DFT results

formula & space group & case & functional & remark & Fermi contact term for ⁶⁹Ga [MHz] & axial hyperfine coupling constant b of ⁶⁹Ga (with A∥ = a + 2b) [MHz] \\
\hline
β-gallium(III) oxide & C2/m, no. 12 & substitutional Be on the Ga site paired with substitutional In on the Ga site, charge +1, spin 1, on the Ga site with 4 O at a mean 1.84 Å and the Ga site with 6 O at a mean 2.00 Å, about C1 symmetry, nucleus: Ga with 6 O at 1.91 to 2.11 Å, 4.19 Å from the atom with the most spin & PBEsol on HSE06 geometries & the isotropic part lacks core polarization & -16.2 & -0.23 \\
gallium(III) nitride & - & substitutional Li on the Ga site paired with substitutional Mn on the Ga site, charge 0, spin 1, about Cs symmetry, nucleus: Ga with 4 N at 1.93 to 2.02 Å, 3.19 Å from the atom with the most spin & DD-PBE0 on HSE06 geometries & the isotropic part lacks core polarization & 22.7 & 1.35 \\
gallium(III) phosphide & - & substitutional Si on the Ga site paired with the H interstitial, charge +1, spin 1/2, about C3v symmetry, nucleus: Ga with 4 P at 2.34 to 2.37 Å, 6.49 Å from the atom with the most spin, mean of 3 alike & HSE06 & this charge is never the stable one; the isotropic part lacks core polarization & 48.7 & 3.11 \\
gallium(III) arsenide & - & Ga-on-As antisite paired with substitutional S on the As site, charge +1, spin 1, about Cs symmetry, nucleus: Ga with 4 Ga at 2.39 to 2.52 Å, part of the defect and with the most spin & DD-PBE0 on HSE06 geometries & the ground state is unsure; the isotropic part lacks core polarization & -58.3 & -35.3 \\